Simulation summary

Q: What does optB88-vdW//rev-vdW-DF2 give for the loss of one H atom from adsorbed SiH<sub>3</sub>Cl to the Cu(111) surface, leaving SiH<sub>2</sub>Cl* and H* (remark: not checked against measurements)?
A: The ΔE<sub>r</sub> (each adsorbed species calculated separately) is -0.44 eV.

Q: What does r2SCAN give for an O atom (bonded to 1 In, 2 Ga and 1 Zn; 3.07 Å from the defect) at interstitial H (charge +1; as a hydroxyl; nearest metals Zn at 2.4 Å, Ga at 2.6 Å, Ga at 2.6 Å, In at 3.1 Å and Zn at 3.2 Å) in reduced-density amorphous InGaZnO<sub>4</sub> (ρ = 5.53 g cm⁻³) (remark: not checked against measurements; a learned potential made the glass; without the cell's charged background, about 0.2 eV higher per unit of positive charge; with the core hole its sign may differ)?
A: The initial-state O 1s core-level binding energy shift relative to the O average in the defect-free film is -0.05 eV and the O 1s BE shift (initial state only, same atom, defective minus pristine) is 0.38 eV.